Within rev-vdW-DF2, a parallel bilayer of MgCl2 in AbC AbC stacking (sites lettered from the bottom, anions in capitals) (remark: not checked against measurements) is found to have an E_VBM − E_vac (top side) of -8.311 eV and an E_CBM − E_vac (top side) of -2.562 eV. Within collision-limit rate theory on r²SCAN-D4//ωB97X-D3(BJ), the gas-phase formation of Al(NH2)3 and HF from Al(NH2)2F and NH3 by protonolysis (remark: the same calculation in ωB97M-V missed its lab check on rates; no saddle was found, and the real rate may be far lower) is found to have a log10 k∞ at 100 °C (upper limit, k∞ in cm³ molecule⁻¹ s⁻¹) of -24.4, a log10 k∞ at 200 °C (upper limit, k∞ in cm³ molecule⁻¹ s⁻¹) of -21.2, a log10 k∞ at 300 °C (upper limit, k∞ in cm³ molecule⁻¹ s⁻¹) of -19.1 and a log10 k∞ at 400 °C (upper limit, k∞ in cm³ molecule⁻¹ s⁻¹) of -17.6. the S_O substitutional defect near the interface of amorphous HfO2 on 1L MoS2 (d = 5.5 Å from interface 2 into a-HfO2, local coordination 3 × Hf) was studied in HSE06+D3(BJ) (remark: one site in one model; a metastable level; this method missed its lab check), where its Fermi level at the +1/0 charge-state crossover, relative to the monolayer MoS2 VBM equals 1.14 eV, its EC − ε(+1/0) for monolayer MoS2 equals 0.98 eV, its (+1/0) charge transition level above the VBM of amorphous HfO2 equals 2.02 eV and its EC − Et (+1/0, a-HfO2) equals 3.54 eV. V_Ga close to the interface of Al2O3 on the Ga-terminated (001) face of GaAs (d = 0.1 Å from interface 1 on the GaAs side, upper GaAs (001) face with cation termination contacting Al2O3, 2×As + 3×O coordination) was studied in HSE06 (remark: one site in one model), where its net magnetic moment (spin only) in charge state 0 equals 1 μB, its d_min(O-As) across the vacancy, q = 0 equals 1.76 Å and its largest Hirshfeld atomic magnetic moment, on As, in charge state 0 equals 0.62 μB. AlSb (F-43m) with Ge on 1.56% of the Sb sites (2.7×10²⁰ cm⁻³) (periodic array of neutral dopants, at the undoped r2SCAN+rVV10 lattice, no spin-orbit coupling) was studied in LAK on r²SCAN geometries (remark: not checked against measurements), where its doping-induced valence band edge shift (aligned at the host cores) equals 0.047 eV, its fraction of spectral weight preserved at the valence band edge equals 98 %, its Ge contribution to the valence band maximum equals 2.3 %, its CBM energy of the doped crystal relative to the pristine CBM, after alignment at the host cores equals 0.024 eV, its unfolded weight at the conduction band edge Ec equals 100 % and its projection of the CBM state onto Ge equals 0.3 %. Within HSE06 on r²SCAN+rVV10 geometries, layered hexagonal (held flat) AlN with Zn on 8.33% of the cation sites and Ti on 8.33% of the cation sites (clamped to the wurtzite phase's (0001) plane at +3% biaxial strain, one quasi-random Al40Zn4Ti4N48 cell) (remark: not checked against measurements) is found to have an E_VBM − E_VBM(wurtzite film), aligned at the anions of 0.59 eV and a bottom of the conduction band relative to that in the wurtzite film after aligning at the anion sites of 0.12 eV. Within LDA, wurtzite ZnO with Be on 25% of the cation sites ((0001) film at -3% biaxial strain, one quasi-random Zn36Be12O48 cell, lowest unconstrained path found for polarization reversal in 48 formula units) (remark: not checked against measurements) is found to have an activation barrier for ferroelectric switching of 55.0 meV per formula unit. Within DD-PBE0 on HSE06 geometries, Mg(Si)–P(Si) in beta-N4Si3 (charge 0, spin 1/2, about C1 symmetry, nucleus: Si with 4 N at 1.73 to 1.74 Å, 3.31 Å from the atom with the most spin) is found to have a net spin within the atom's Voronoi cell of -0.001 electrons. The point defect Rh(Zr) in monoclinic O2Zr [P21/c] (charge +2, spin 3/2, about C1 symmetry, nucleus: O with 1 Rh at 2.13 Å and 3 Zr at 2.20 to 2.50 Å, 2.13 Å from the atom with the most spin) was studied in HSE06 (remark: a lower, rearranged state exists), where its integrated p spin density inside the atomic PAW sphere equals 0.047 electrons. Within ωB97X-D3(BJ), the product complex of the gas-phase abstraction TaH3Cp2 + Cl → TaH2Cp2 + HCl (S = 1/2) is found to have a d(Ta–H) for the bond broken by the reaction of 2.73 Å, a Ta-H Mayer bond order (bond broken by the reaction) of 0.08, a Cl-H bond distance (bond that forms during the reaction) of 1.33 Å and a bond order (Mayer) of the Cl–H bond formed on going from reactants to products of 0.83. The point defect Y(Ti) in anatase O2Ti [I41/amd] (M_tot = 1 μ_B at q = 0, M_tot = 0 μ_B at q = -1) was studied in DD-r²SCAN + one-dimensional multiphonon theory with HSE06 coupling (remark: the same atoms are lower as another defect; other routes probably dominate; such values missed their lab check badly, and real capture can be far faster), where its direct MPE electron capture cross section at 300 K (initial charge 0) equals 3.3e-22 cm². Within r²SCAN, interstitial N in HfZrO4 [Pc] (net spin 1 μB at charge +2 and 0 μB at charge +1, in a metastable form at charge +1) (remark: such energies were too low in their lab check) is found to have a photon energy of vertical emission on electron capture at charge +2, if radiative of 2.07 eV. Within r²SCAN, an O atom (bonded to 2 Ga and 1 Zn; 3.62 Å from the defect) at an O vacancy with one H 3.7 Å away (charge -1; as H on metal; the missing O was bonded to 2 Ga and 1 Zn; the metals nearest to the vacant site are Zn at 1.4 Å, In at 1.9 Å, Zn at 2.3 Å, Ga at 3.0 Å and Zn at 3.3 Å) in amorphous 1:1:2 indium-gallium-zinc oxide (remark: such values missed their lab check; a learned potential made the glass; metals trap two of the electrons, and in HSE06 such forms are almost never as stable as charge +1) is found to have a ¹⁷O quadrupole coupling C_Q (eQV_zz/h) of 5.02 MHz and an EFG tensor asymmetry of 0.26. CH3CH2CH adspecies on the Al termination of Ni2Al3(10-11) was studied in rev-vdW-DF2 (remark: this method missed its lab check), where its ΔEf [CH4(g)/H2(g) reference] equals 1.44 eV. Within r²SCAN+rVV10, a Cl atom (bonded to 3 Ir of the surface) of reacted SOCl2 (split into ClOS (on Ir and O) and Cl (on Ir)) on (2×2)-O_fcc/Ir(111) at θ_O = 0.25 (adsorbed at an areal density of 0.98/nm²) (remark: other products may be lower) is found to have a closest Cl–Ir contact distance to the surface of 2.45 Å, a Cl-Ir bond length to surface (max) of 2.61 Å and a z coordinate relative to the highest non-hydrogen atom of the slab without adsorbate of 0.7 Å. Within RPBE + transition-state theory with a kT/h prefactor, oxygen vacancy near the a-HfO2/a-SiO2 interface (model 2) (2.6 Å into the amorphous HfO2 from interface 1, total charge 0, reaction: the O vacancy + H2 → 2 H on its cations) (remark: one path at one site in one model; not checked against measurements) is found to have a log10 of the ZPE-corrected forward rate constant in s⁻¹ at 125 °C of 6.6 and a log10 of the ZPE-corrected forward rate constant in s⁻¹ at 400 °C of 9.4.